Formula  Symmetry  Case  Functional  Nearest-neighbor distance averaged over all atoms [Å]  Distance between the top and bottom atomic planes of the slab [Å]  Smallest interatomic separation [Å]
TaTe4  P4/mcc  (100) surface, 13.2 Å film  PBE  2.896  10.87  2.863
2H-ScCuO2(11-20) slab  P6_3/mmc  8.0 Å thick film  PBEsol  1.882  6.277  1.819